HF-mediated Si–O bond scission in the SiO$_{2}$ model cluster SiF$_{3}$-OSi(OH)$_{3}$ in water (no added explicit water, 1 mol L⁻¹ etchant, associative reaction path) was studied in r2SCAN-D4/SMD//B3LYP-D4 (remark: this method missed its lab check), where its Gibbs energy barrier at 25 °C (largest rise from the reactants or any minimum reached first) equals 91.7 kJ/mol and its log10 of the Eyring rate per bond in s⁻¹ (25 °C, 1 mol/L of etchant) equals -3.3.
the dissociation of adsorbed Ir(cod)(Cp) into adsorbed Ir(cyclo[CCHCHCHCH])(cod) and adsorbed H on Ir(211) (cod: 1,5-cyclooctadiene) was studied in harmonic transition-state theory on RPBE//rev-vdW-DF2 (remark: an adsorbate's ring lies on the surface, and has nearly left its metal; the barrier may be far too high, as the path may not begin at the reactant's lowest pose; DFT didn't follow the whole path), where its log10 of the forward rate constant in s⁻¹ (200 °C) equals 0.0, its log10 of the forward rate constant in s⁻¹ (300 °C) equals 2.1, its log10 of the forward rate constant in s⁻¹ (400 °C) equals 3.7 and its log10 of the backward rate constant in s⁻¹ (300 °C, per site at unit coverages) equals -10.6.
The band of the O-H stretch of hydrogen-bonded OH bonded to two Hf (3 modes per cell) at the reacting site before the step O-H* + TiCl4 → O-TiCl3* + HCl on OH-covered monoclinic HfO$_{2}$($\bar{1}$11) (2.3 terminal OH nm⁻², 2.3 bridging OH nm⁻²) (cell area 1.3 nm²) was studied in rev-vdW-DF2 (remark: not checked against measurements), where its infrared intensity (per cell, field normal to the surface) equals 110 km/mol.
A ruthenium substitutional on nickel in nickel disilicide (Fm$\bar{3}$m, #225) (chemical-potential range limited by precipitation of the pure elements or by vacancies forming spontaneously, without other compounds as competing phases) was studied in RPBE on r2SCAN geometries (remark: not checked against measurements), where its solution energy (Ni-rich, Ru from bulk Ru) equals -0.46 eV and its solution energy (Si-rich, Ru from bulk Ru) equals -1.40 eV.